First-principles data

formula & space group & theory & average Bader volume of Ca [Å^3] & average Bader volume of Zn [Å^3] & average Bader volume of Ni [Å^3] & average Bader volume of F [Å^3] \\
\hline
CaZnNiF6 & P42nm & r²SCAN+U & 11.5 & 8.8 & 9.0 & 14.2 \\